Formula, Case, Functional, Remark, Result
Cl diffusion along the Σ5 (001) twist grain boundary in fcc Rh, -, r²SCAN, this method missed its lab check; may depend on the cell's width, "change in diffusion activation energy from bulk to boundary (direction of lowest activation energy) -0.92 eV; activation energy in the easiest direction minus the bulk value, plus the segregation energy -2.44 eV"
Si self-diffusion along the Σ9 (221)[1-10] symmetric tilt grain boundary in diamond-cubic Si, Q = 0, HSE, not checked against measurements; not relaxed in its magnetic state, change in diffusion activation energy from bulk to boundary (direction of lowest activation energy) -1.00 eV
Al transport along the Σ11 (332)/[1-10] symmetric tilt grain boundary in face-centred cubic Cu, -, r²SCAN, this method missed its lab check; may depend on the cell's width, "change in diffusion activation energy from bulk to boundary (direction of lowest activation energy) -0.66 eV; activation energy in the easiest direction minus the bulk value, plus the segregation energy -0.78 eV"